{"formula": "SrNiGe2", "sg": "Cmmm", "xc": "PBEsol", "V/N [Å³ per atom]": 19.4}
{"formula": "Y2FeZnC", "sg": "P4/mmm", "case": "Cu substituting for Fe, 1 in 6", "xc": "r2SCAN", "unit-cell edge length a [angstrom]": 4.974, "unit-cell edge length c [angstrom]": 3.638, "average nearest-neighbor distance at the 2-coordinate dopant site [angstrom]": 1.878, "change in cell volume per atom [%]": 0.826}
{"formula": "BaSrCaTaO6", "sg": "Cm", "xc": "OFR2", "density of states N(E) averaged over approximately EF ± 0.4 eV [states/eV per atom]": 0.902}
{"formula": "V4Rh5(110)", "sg": "I4/mmm", "case": "11.3 Å thick film", "xc": "PBEsol", "total magnetic moment per atom [Bohr magnetons per atom]": 0.32}
{"formula": "diindium selenide", "sg": "C2/m", "case": "Pb(In) defect (next to 4 In and 2 Se), 1/16 substitution", "xc": "HSE06", "substitution energy [eV]": 0.50}
{"formula": "Mg2VI6", "sg": "C2/m", "case": "2D sheet, 2L", "xc": "rVV10", "remark": "doubtful", "hole conductivity effective mass (directional harmonic mean) [mₑ]": 3.456}
{"formula": "BaCrS3", "sg": "P63/mmc", "xc": "PBEsol", "formation enthalpy [eV/atom]": -1.28}
{"formula": "RbK2Mn2F7", "sg": "I4/mmm", "case": "Fe substituting for Mn, 1 in 4", "xc": "PBEsol", "remark": "not the ground state; doubtful", "theoretical largest gap near EF [eV]": 0.681}
{"formula": "NaBH3", "sg": "P-1", "xc": "r2SCAN", "formation enthalpy [eV/atom]": -0.36}
{"formula": "PbSn5Se6", "sg": "C2/m", "case": "(010) surface, 12.7 Å film", "xc": "HSEsol+SOC", "remark": "doubtful: it includes the strain energy of another functional's geometry", "γ_surf [J m-2]": 0.31}
{"formula": "MoCr4(100)", "sg": "I4/m", "case": "6.5 Å thick film", "xc": "r2SCAN", "mean distance to the closest neighbouring atom [angstrom]": 2.374, "separation of the film's two opposite outermost atomic planes [angstrom]": 5.262, "shortest interatomic distance [angstrom]": 2.271}
{"formula": "CaYPd4Al2(11-20)", "sg": "P-6m2", "case": "4.3 Å thick film", "xc": "r2SCAN+D3(BJ)", "workfunction [eV]": 3.68}